r2SCAN gives an Ag(Cu) center (next to 2 Al, 8 Cu and 2 Ni) in tetragonal NiCu6Al (space group P4/mmm) (1 out of 24) a density of states within about 0.4 eV of the Fermi energy of 0.367 states/eV per atom.
r2SCAN gives a neutral v(Nb) center (site 4 of 5) in monoclinic Ta2Nb9 (space group C2/m) (33-atom supercell) a density of states within about 0.4 eV of the Fermi energy of 1.304 states/eV per atom.
SCAN+rVV10 predicts that tetragonal Ba2AuGa3Ge4 (space group P-4m2) has a density of states within about 0.4 eV of the Fermi energy of 0.324 states/eV per atom.
HSE06 predicts that monoclinic Sn6Te5 (space group C2/m) has a density of states within about 0.4 eV of the Fermi energy of 0.345 states/eV per atom.
SCAN+rVV10 predicts that S substituting for O (site 4 of 9) in YZr4O9 (space group P1) (11.1% S) has a density of states within about 0.4 eV of the Fermi energy of 0.257 states/eV per atom.
HSE06 gives a neutral Mo(Ti) center in orthorhombic TiMoSi (space group Pnma) (24-atom supercell) a density of states within about 0.4 eV of the Fermi energy of 0.429 states/eV per atom.
r2SCAN-L predicts that a neutral v(Nb) center (3-fold site) in monoclinic Nb6CP2 (space group C2/m) (27-atom supercell) has a density of states within about 0.4 eV of the Fermi energy of 0.532 states/eV per atom.
vdW-DF2 gives a neutral v(Al) center in B2 YAl (32-atom supercell) a density of states within about 0.4 eV of the Fermi energy of 0.549 states/eV per atom.
SOGGA gives orthorhombic Sn6PbGeSi4 (space group C222) a density of states within about 0.4 eV of the Fermi energy of 0.080 states/eV per atom and an alloy formation enthalpy from the I-4m2 parent compounds Sn3GeSi2 and Sn3PbSi2 of 4.321 meV atom⁻¹.
PBEsol gives a neutral Ni interstitial in BaNbNiAs2 (space group I-4m2) (25-atom cell) a density of states within about 0.4 eV of the Fermi energy of 0.544 states/eV per atom.
HSE06 gives a Mg(Zn) center in tetragonal LaZnNiGe2 (space group I-4m2) (1 out of 5) a density of states within about 0.4 eV of the Fermi energy of 0.232 states/eV per atom.
r2SCAN+D3(BJ)-ATM predicts that P substituting for C in Ti2C (space group Fd-3m) (12.5% P) has a density of states within about 0.4 eV of the Fermi energy of 0.577 states/eV per atom.
LDA predicts that TiMo2Si2C5 (space group P3m1) has a density of states within about 0.4 eV of the Fermi energy of 0.518 states/eV per atom.
r2SCAN gives a neutral Hf(Ru) center in cubic HfRuFeGa (space group F-43m) (32-atom supercell) (remark: doubtful) a density of states within about 0.4 eV of the Fermi energy of 0.538 states/eV per atom, a spin polarization near EF of -50.33 %, a total spin magnetic moment of the cell of 6.176 μ_B and a largest single-site spin moment (m_max) of 1.789 μ_B.
optB88-vdW predicts that trigonal Hf5Se9Te (space group P3m1) has a density of states within about 0.4 eV of the Fermi energy of 0.177 states/eV per atom.
r2SCAN+D3(BJ) gives Ti substituting for Sc (site 2 of 2) in Sc6AsS5 (space group C2/m) (16.7% Ti) a density of states within about 0.4 eV of the Fermi energy of 0.447 states/eV per atom.